Simulation summary

| Compound | System | Theory | ∫(ρ↑ − ρ↓) dV over the atom's Voronoi cell [electrons] |
|---|---|---|---|
| diamond cubic Si | Au–H complex (Au_Si–H_i), charge -1, spin 1/2, about C1 symmetry, nucleus: Au with 1 H at 1.62 Å and 4 Si at 2.39 to 2.45 Å, part of the defect, 2.45 Å from the atom with the most spin | r2SCAN on HSE06 geometries | 0.155 |